First-principles data

- C18H13N3 [P-1]: r²SCAN+rVV10 average QTAIM charge of C 0.17 e, average QTAIM charge of H 0.06 e, average QTAIM charge of N -1.28 e
- YSn$_3$Se$_6$ [P2$_1$/m, no. 11]: r²SCAN+rVV10 average QTAIM charge of Y 1.93 e, average QTAIM charge of Sn 1.10 e, average QTAIM charge of Se -0.87 e
- LaMoN$_3$ [R3c, no. 161]: r2SCAN average QTAIM charge of La 2.01 e, average QTAIM charge of Mo 2.30 e, average QTAIM charge of N -1.44 e
- Mg$_5$Ag$_5$Zn$_2$ [R$\bar{3}$m, no. 166]: r2SCAN average QTAIM charge of Mg 1.53 e, average QTAIM charge of Ag -1.36 e, average QTAIM charge of Zn -0.44 e
- BiRuTe [P2$_1$/c, no. 14]: r2SCAN average QTAIM charge of Bi 0.32 e, average QTAIM charge of Ru -0.24 e, average QTAIM charge of Te -0.08 e
- VPd2Au5 [Pbam]: r2SCAN average QTAIM charge of V 1.31 e, average QTAIM charge of Pd -0.07 e, average QTAIM charge of Au -0.23 e
- AuSb$_2$ [P$\bar{3}$m1, no. 164]: r²SCAN+rVV10 average QTAIM charge of Au -0.65 e, average QTAIM charge of Sb 0.33 e
- VCoGa [P$\bar{6}$2m, no. 189]: r2SCAN average QTAIM charge of V 0.94 e, average QTAIM charge of Co -0.73 e, average QTAIM charge of Ga -0.21 e